With r2SCAN+rVV10, we obtain for the reaction P-O + CH3OH → P-OCH3 + H-O of one molecule with one P-O bond in Si₃₂P₄O₇₄ model of phosphosilicate glass with one phosphorus atom per eight silicon atoms (at one 1.56 Å bond picked as typical, with the attacked P bonded to 4 O, and the leaving O to 1 P and 1 Si at an angle of 124° to the bond) (remark: this method missed its lab check on reaction energies; the glass is a bond-switching model; the search may have missed a lower form) a change in Gibbs free energy on reaction at 1 bar per gaseous species and 25 °C of 1.81 eV, a change in Gibbs free energy on reaction at 1 bar per gaseous species and 400 °C of 2.47 eV and a change in Gibbs free energy on reaction at 1 bar per gaseous species and 900 °C of 3.31 eV.